Simulation summary

PBEsol gives the band of the O-H stretch of OH bonded to Hf (the highest in wavenumber of 3 such; one mode per cell) at the reacting site after the step O-Hf(C5H5)(OH)2* + H2O → O-Hf(OH)3* + CpH (earlier: HfCp(NMe2)3 binds at O-H and loses NMe2 as HNMe2, then H2O replaces the grafted group's NMe2 with OH, releasing HNMe2 (twice)) on α-cristobalite SiO2(101) with 4.9 single silanols per nm² (1.6 nm² cell) (remark: not checked against measurements; the product may have lower forms; rough, from few k-points) an infrared intensity (per cell, summed over both in-plane directions) of 170 km/mol.